## CsCl-type LaZn (110), 5.3 Å thick film
r²SCAN results
N(E) within ~0.2 eV of E<sub>F</sub>: 1.306 states/eV per atom

## TaNbC<sub>2</sub> [P-6m2, No. 187]
RPBE results
N(E) within ~0.2 eV of E<sub>F</sub>: 0.415 states/eV per atom
mean magnitude of the group velocity on the Fermi surface: 6.382 10⁵ m/s

## MoO2-type technetium dioxide (010), 7.1 Å thick film
GGA-PBEsol results
N(E) within ~0.2 eV of E<sub>F</sub>: 0.591 states/eV per atom

## MoReS2Se2 [Cm], sheet, 1 layer
GGA-PBEsol results
N(E) within ~0.2 eV of E<sub>F</sub>: 0.475 states/eV per atom